DFT results

When a neutral O vacancy (site 3 of 3) in GeSi4O10 (space group F222) (30-atom cell, from the pure elements) is calculated with r2SCAN+rVV10 (remark: doubtful: it includes the strain energy of another functional's geometry), the formation energy is 5.94 eV.